Calculated properties

HSE06@PBE predicts that monoclinic ordered Sn$_{0.25}$Si$_{0.75}$O$_{2}$ in C2/m, #12 (ε$_{biax}$ = +2% in the (010) plane, all other strains zero) has a calculated E$_{g}$ (direct) of 4.934 eV.
LDA gives AlBNP in P3m1 (+2% biaxial strain in the (0001) plane) a calculated E$_{g}$ (direct) of 1.165 eV.
PBE+D3 gives tetragonal MgCl$_{2}$ (magnesium dichloride) in P4$_{2}$/mnm, #136 (-2% equibiaxial strain in (001)) an electron effective mass of 0.35 m₀.
PBEsol predicts that Te in C2/m has a Fermi-surface average of v$_{F}$ of 7.613 10⁵ m/s and a relative energy E$_{rel}$ (reference: P3221 structure) of 21.21 meV atom⁻¹.
PBE gives trigonal CoTi in P$\bar{3}$m1, #164 (same cell size and shape as CoAl) an electronic density of states near the Fermi level (within about 0.2 eV) of 1.284 states/eV per atom, a spin polarisation in the vicinity of the Fermi level of -43.72 % and a largest atomic spin magnetic moment of 1.814 μ_B.
PBE predicts that InGaNAs in R3m (+1% uniaxial strain along [0001]) has a mean atomic volume of 19.8 Å^3/atom.
PBE gives monoclinic CsCrP$_{2}$Se$_{7}$ in C2, #5 a hole effective mass m$_{h}$* harmonically averaged over directions of 3.534 m₀ and a largest atomic spin magnetic moment of 2.843 μ_B.
CHGNet 0.3.0 (machine-learned potential) predicts that GeSi7 in R3m (-2% biaxial strain in the (0001) plane) has an E(ε) − E(0) of 7.273 meV atom⁻¹ and a mean in-plane stress (negative in compression) of -2.967 GPa.
PBE+D3(BJ) gives trigonal ordered In$_{0.25}$Ga$_{0.75}$Se$_{0.75}$S$_{0.25}$ in P3m1, #156 (-1.2% equibiaxial strain in (0001)) a strain perpendicular to the (0001) plane of 0.638 %.
PET-OMAD-S (machine-learned potential) predicts that rhombohedral Li$_{2}$MgSi$_{2}$O$_{6}$ in R$\bar{3}$, #148 (pressure: 6 GPa) has a mean atomic volume of 8.4 Å^3/atom.
PET-MAD-S 1.6 (machine-learned potential) predicts that cubic MgAgZn$_{2}$ in Fm$\bar{3}$m, #225 (pressure: 8 GPa) has a lowest optical phonon frequency at Γ (imaginary shown as negative) of 143.6 cm-1.
vdW-DF-C09 predicts that orthorhombic ordered NbAs$_{0.5}$P$_{0.5}$ in Imm2, #44 (-0.8% equibiaxial strain in (001)) has an electronic density of states near the Fermi level (within about 0.2 eV) of 0.189 states/eV per atom, an E(ε) − E(0) of 2.244 meV atom⁻¹ and a mean in-plane stress (negative in compression) of -2.717 GPa.
MACE-MPA-0 (machine-learned potential) predicts that tetragonal HfZr$_{2}$N$_{3}$ in I4/mmm, #139 has a C$_{44}$ of 104.0 GPa, a Poisson's ratio (Hill) of 0.288, a v$_{L}$ (polycrystal) of 6.807 km/s, a transverse sound velocity v$_{t}$ of the polycrystalline aggregate of 3.714 km/s and an elastic Debye temperature θ$_{D}$ of 537.9 K.
PBEsol gives cubic LiRhNiBi in F$\bar{4}$3m, #216 a ρ$_{calc}$ of 10.49 g/cm³, an average nearest-neighbour interatomic distance of 2.687 Å, a unit cell dimension a of 6.206 Å and a ⟨d⟩ from the Ni site to its 8 NNs of 2.687 Å.
PBE+U predicts that tetragonal Sr$_{2}$MnIn$_{2}$O$_{6}$ in I4/mmm, #139 has a largest atomic spin magnetic moment of 4.000 μ_B.
SevenNet-0 (machine-learned potential) predicts that Li2CrSe2 in P-4m2 (remark: without LO-TO splitting) has a maximum zone-center phonon frequency (no LO-TO splitting) of 297 cm-1.
LDA gives orthorhombic ordered PbZr$_{0.5}$Ti$_{0.5}$O$_{3}$ in Amm2, #38 (+2% [100] uniaxial strain) a first-shell Zr bond distance (max.) of 2.236 Å and an avg. transverse strain ε$_{T}$ of -0.638 %.
PBE predicts that tetragonal Sr$_{2}$FeNbO$_{6}$ (strontium iron niobate) in P4/mmm, #123 has an electronic density of states near the Fermi level (within about 0.2 eV) of 0.271 states/eV per atom and a largest atomic spin magnetic moment of 3.258 μ_B.
GFN1-xTB (tight binding) gives orthorhombic SnSi$_{5}$ in Imm2, #44 (pressure: 1.5 GPa) a lowest optical phonon frequency at Γ (imaginary shown as negative) of 69.17 cm-1.
PET-OMat-S (machine-learned potential) gives tetragonal Al$_{3}$Cu in I4/mmm, #139 a ΔH$_{f}$ of -0.03 eV per atom.
PBE gives tetragonal BaPbTi$_{2}$O$_{6}$ in P4/mmm, #123 (ε$_{biax}$ = +2% in the (110) plane, all other strains zero) an average nearest-neighbour interatomic distance of 2.181 Å, a shortest Ti–neighbor distance in the first coordination shell of 2.002 Å and a first-shell Ti bond distance (max.) of 2.071 Å.
PBE gives triclinic ordered Sn$_{0.25}$Ge$_{0.25}$Si$_{0.5}$O$_{2}$ in P1, #1 a unit cell dimension a of 5.146 Å, a unit-cell edge length b of 5.157 Å, a cell length c of 7.415 Å, a ρ$_{calc}$ of 3.168 g/cm³, an average nearest-neighbour interatomic distance of 1.691 Å and a shortest Sn–neighbor distance in the first coordination shell of 1.955 Å.
r2SCAN predicts that hexagonal V$_{4}$P$_{2}$O in P$\bar{6}$m2, #187 has a mean atomic volume of 13.0 Å^3/atom.
r2SCAN predicts that trigonal ordered W$_{0.125}$Mo$_{0.875}$N in P3m1, #156 has an electronic density of states near the Fermi level (within about 0.4 eV) of 0.358 states/eV per atom.